Crystal, Space group, Functional, Remark, Result
SnPdLuLi, F-43m, MACE-MPA-0 (machine-learned potential), -, volume 18.3 Å³ per atom
SnZn2SiAs4, I-42m, HSE, -, formation energy -0.26 eV per atom
Zn3CdSeTe3, Amm2, GGA-PBEsol, doubtful, mean electronic relative permittivity 9.329; long-wavelength refractive index (mean over directions) 3.054
Ni4Ti, I4/m, HSE, -, computed band gap 0.00 eV